[DFT (r2SCAN)] Al3 N8 Sc2 Y3 (Cm, no. 8) (remark: doubtful): average electron effective mass = 0.79 mₑ
[DFT (r2SCAN)] Ca2 F2 O1 (Cmmm, no. 65): average electron effective mass = 0.63 mₑ
[DFT-PBEsol] H2 K1 O3 P1 S1 (Cm, no. 8), +3% biaxial strain in the (100) plane: average electron effective mass = 0.45 mₑ
[DFT (r2SCAN)] SnSiO4 (Fmmm): average electron effective mass = 0.56 mₑ
[DFT-PBEsol] Bi1 Li2 Nb1 O6 (R-3, no. 148), +0.75% biaxial strain in the (0001) plane: average electron effective mass = 0.73 mₑ
[DFT (r2SCAN)] Ba2 O9 Sr1 Ti3 (P3m1, no. 156): average electron effective mass = 1.38 mₑ
[vdW-DF-C09] Al1 B3 N4 (Pmm2, no. 25), at 1.5 GPa: average electron effective mass = 0.72 mₑ
[DFT-PBEsol] Mo1 O6 W1, two-dimensional crystal: average electron effective mass = 0.47 mₑ